Simulation summary

r2SCAN gives the 197Au Mössbauer spectrum of CuAgAu (P21/m) a gold quadrupole splitting Δ of -1.46 mm/s, a Vzz(Au) of -13.8 ×10²¹ V/m² and an EFG asymmetry parameter η at the Au site of 0.02.

r²SCAN+rVV10 with HSE06 band edges predicts that interstitial Cu in WO(P2O7) (C2/m) (remark: further charges may be stable) has a configuration-coordinate crossing-point barrier for electron capture by the +2 charge state of 0.58 eV.

G0W0@HSE06 predicts that tetragonal Ru2Ge3 (on the r2SCAN structure) has a calculated smallest direct gap of 0.72 eV. When it is measured, the band gap is 0.34 eV (tetragonal (high-temperature), high-temperature phase, from resistivity, resistivity vs temperature).

r2SCAN predicts that Ti2PtAuAl2 (P-6m2) has a Vzz(Au) of 22.8 ×10²¹ V/m², an EFG asymmetry parameter η at the Au site of 0.00, a magnitude of CQ(Au) of 301 MHz and a highest-frequency Au NQR line of 151 MHz.

r²SCAN+SOC gives Sr3Cr2NbO9 (P-3m1) a Cr orbital magnetic moment (spin quantization axis along [1 0.54 −0.44]) of -0.048 μ_B and a Cr orbital magnetic moment (spin quantization axis along [0.42 1 0.52]) of -0.036 μ_B.

r²SCAN+U shifted to the HSE06 gap predicts that NiPt3O6 (Cmmm) has a calculated offset of the absorption onset above the band gap of 0.15 eV and an absorption coefficient at 589 nm from direct transitions of 5.4 per μm.

r²SCAN+SOC gives RbSr2Cr2F11 (I4/mmm) a MCA constant of -0.031 MJ/m³ and a magnetic anisotropy ΔE of -0.024 meV per magnetic atom.

r²SCAN+U shifted to the HSE06 gap gives NaMoO(PO4) (C2/c) an absorption coefficient at 589 nm from direct transitions of 12 per μm.

DD-RSH-CAM gives a native Pt interstitial in Na2PtSe2 (Cmc21) (remark: further charges may be stable) a (+/0) defect level above the top of the valence band of 0.66 eV and a donor ionization energy (+/0) of 1.72 eV.

r2SCAN gives the 193Ir Mössbauer effect in Sc4IrZn3 (P4/mmm) an iridium quadrupole splitting Δ of -0.22 mm/s.

r2SCAN predicts that Ti(AsO4)F (C2/c) has a single-axis rms displacement u_rms (Ti, 298 K) of 0.078 Å, a single-axis rms displacement u_rms (As, 298 K) of 0.074 Å, a single-axis rms displacement u_rms (O, 298 K) of 0.101 Å and a single-axis rms displacement u_rms (F, 298 K) of 0.105 Å.

r²SCAN+U+rVV10 predicts that Tl2NiI2Cl2 (Fmmm) has a mh* (∥ c) of 0.27 m₀, a hole mass along the a-axis of 0.58 m₀ and a hole effective mass along b of 4.5 m₀.

r²SCAN+SOC predicts that Fe2Pd3Pt3 (Pmmm) has a m_orb(Fe) for M ∥ c of 0.072 μ_B and an orbital magnetic moment of iron with spins along the b axis of 0.086 μ_B.

r2SCAN gives a neutral Nb vacancy in NbCrP (Pnma) (Nb-rich) a formation energy before geometry optimization of 2.94 eV.

HSE06+SOC gives dilead trioxide (Cmcm) a S_undoped(900 K) of -671 μV K⁻¹.

r²SCAN+SOC predicts that K5CuSb2 (R-3m) (remark: The undoped crystal's own electrons and holes change the coefficient by 10 μV/K or more up to 10¹⁸ per cm³ at 900 K, and the second set's often at heavier doping and lower temperature too. Those values hang on the gap, and on giving electrons and holes the same relaxation time. r2SCAN usually makes a gap too narrow. HSE06 gives these bands a gap of 1.34 eV) has a ni at 600 K of 3.2e+14 per cm³.

r²SCAN shifted to the HSE06 gap gives NaBeVS3 (Cmcm) an absorption coefficient at 589 nm from direct transitions of 18 per μm.

HSE06 predicts that CsNiFe2Cl8 (C2/m) has a largest sphere-integrated Fe moment magnitude of 4.05 μ_B, a largest sphere-integrated Ni moment magnitude of 1.66 μ_B and a largest sphere-integrated Cl moment magnitude of 0.18 μ_B.

r²SCAN+U+rVV10 predicts that Co(CO3)(O2) (P1) has an absolute difference between majority- and minority-spin VBM energies of 0.26 eV and an onset of opposite-spin states above the bottom of the conduction band of 1.67 eV.

r²SCAN+rVV10 gives P-3m1 SrZn2As2(0001) on Fd-3m Ge(111) a work of interfacial separation of 1.38 J/m^2 and a dipole potential step across the interface of -0.41 eV.

r²SCAN with HSE06 band edges predicts that a vanadium-for-Bi substitution in SrBi6O4(PO4)4 (P-1) (site 2i at 0.33 0.13 0.51, in the growth that favours it most) has an E_form at the VBM (q = +2) of -3.54 eV, an E_form at the VBM (q = +1) of -1.38 eV, an E_form at the VBM (q = 0) of 1.10 eV, an E_form at the VBM (q = -1) of 4.71 eV and an E_form at the VBM (q = -2) of 9.21 eV.

r2SCAN predicts that V2FeIr9 (P4/mmm) has an EFG asymmetry parameter η at the Fe site of 0.22.

r²SCAN+rVV10 predicts that Rb5RuO4 (P4/nmm) has a magnitude of CQ(O) of 1.17 MHz and a highest-frequency O NQR line of 0.317 MHz.

r2SCAN gives Cs2AgAuH6 (I4/mmm) a Vzz(Au) of 87.0 ×10²¹ V/m², an EFG asymmetry parameter η at the Au site of 0.00, a magnitude of CQ(Au) of 1151 MHz and a highest-frequency Au NQR line of 576 MHz.

optB86b-vdW gives MgCu2 (Fd-3m) a bulk modulus K of 96 GPa. Measurements on MgCu2 (Fd-3m) find a bulk modulus of 89.4 GPa (Voigt average from measured stiffnesses).

r2SCAN predicts that Ti3Mn2Au (P4/mmm) has a mean spins by Hirshfeld partitioning (Mn) of 2.52 μB.

r2SCAN gives Ti3Ir2Au (P4/mmm) a Curie temp. of 180 K.

r2SCAN gives Ca2Rh3Ir2B4 (Fmmm) a magnitude of CQ(Ir) of 590 MHz and a highest-frequency Ir NQR line of 301 MHz.

r²SCAN+SOC gives CrMnAu2 (I-4m2) a m_orb(Mn) for M ∥ c of 0.001 μ_B, a chromium orbital moment m_orb for S ∥ a of -0.017 μ_B and a manganese orbital moment m_orb for S ∥ a of 0.005 μ_B.

r²SCAN with HSE06 band edges gives a Pb-for-Bi substitution in monoclinic BIT (site 2a at 0.45 0.25 0.74, in the growth that favours it most) a defect formation enthalpy with the Fermi energy at midgap of 0.01 eV.

r2SCAN gives the 197Au Mössbauer spectrum of PtAgAuZn (P4mm) a gold quadrupole splitting Δ of 0.81 mm/s, a Vzz(Au) of 7.65 ×10²¹ V/m² and an EFG asymmetry parameter η at the Au site of 0.00.

r²SCAN+rVV10 shifted to the HSE06 gap gives PtSeBr2 (P-1) an absorption coefficient at 589 nm from direct transitions of 8.5 per μm.